DFT results

With DFT (r2SCAN), we obtain for PdRh6Hf5 (space group Immm) a wavelength at the reflectance minimum of 440 nm and a R_min at the reflectivity dip of 43 %.